DFT results

At the rVV10 level, CdGeSe$_{2}$ (P4mm) shows a lowest zone-center optical phonon frequency (negative if imaginary) of -97.28 cm^-1.